Computed values

We ran DFT (r2SCAN) on SiO$_{2}$ (P4$_{2}$/mnm) (rutile-type, [001] uniaxial tension, all other stress components relaxed) (remark: not checked against measurements; approximate; only a few wavevectors were tested) and found that its ideal strength (true stress, limited by phonon instability) is 59.5 GPa and its critical engineering tensile strain ε$_{c}$ for the first lattice instability is 15.8 %.